Q: What does LDA on r2SCAN+rVV10 geometries give for a freestanding HfO2 membrane with (101) faces and 5 cation layers, derived from the tetragonal P42/nmc polymorph (reference cell for hkl: 3.6 × 3.6 × 5.2 Å, adsorbate loading per face: 4 H2O per 45 Å²) (remark: the same calculation in r2SCAN+rVV10 missed its lab check; the bare film is only metastable; it may have no barrier to the lower form; only metastable)?
A: The energy change from the bare film (per H2O taken up, negative if favorable) is -1.571 eV.

Q: What does PBEsol on r2SCAN+rVV10 geometries give for an unsupported 8-cation-layer (101) slab cleaved from ferroelectric o-ZrO2 (Pca21) (polar direction [001], 1×2 periodicity, adsorbed F⁻ (positive face) and F substituting for lattice O (negative face), each at 3 per 74 Å² cell) (remark: not checked against measurements; includes the effect of the field from its faces' net charge; the bare film is only metastable)?
A: The energy change from the bare film (per pair of charges put on the faces, taking up HF and giving off H2O, negative if favorable) is -3.196 eV.